Sr3Bi2 (R-3c) by MS1 => directional harmonic mean hole mass ⟨1/mh*⟩⁻¹ 0.300 m_e
C32H22Br2O2 (#2), at 2 gigapascals by rVV10 (remark: doubtful) => directional harmonic mean hole mass ⟨1/mh*⟩⁻¹ 1.143 m_e
β-beryllia, [100] axis strained by -3%, remaining dimensions unchanged by r²SCAN => directional harmonic mean hole mass ⟨1/mh*⟩⁻¹ 3.531 m_e, strain energy per atom 7.454 meV atom⁻¹, uniaxial normal stress (compression negative) -10.55 GPa
Cs2CaClI3 (#71) by PBEsol (remark: doubtful) => directional harmonic mean hole mass ⟨1/mh*⟩⁻¹ 1.414 m_e
PbCdSe2 (Pmmn) by r²SCAN+rVV10 (remark: doubtful) => directional harmonic mean hole mass ⟨1/mh*⟩⁻¹ 0.239 m_e
IF5 (Cmc21) by LDA (remark: doubtful) => directional harmonic mean hole mass ⟨1/mh*⟩⁻¹ 2.005 m_e
BaLa2Nb2O9 (I4/mmm) by PBEsol (remark: doubtful) => directional harmonic mean hole mass ⟨1/mh*⟩⁻¹ 1.740 m_e
silicon disulfide (#15) by PBEsol => directional harmonic mean hole mass ⟨1/mh*⟩⁻¹ 2.424 m_e
GaAl5As4Sb2 (#156) by r²SCAN (remark: doubtful: the gap is so narrow that the bands may be inverted) => directional harmonic mean hole mass ⟨1/mh*⟩⁻¹ 0.259 m_e
wurtzite-stannite Ag2HgGeS4 by WC => directional harmonic mean hole mass ⟨1/mh*⟩⁻¹ 0.229 m_e
ThNF (R-3m) by r²SCAN+D3(BJ) => directional harmonic mean hole mass ⟨1/mh*⟩⁻¹ 1.088 m_e
BaHfP2O8 (P-3m1) by AM05 (remark: doubtful) => directional harmonic mean hole mass ⟨1/mh*⟩⁻¹ 2.490 m_e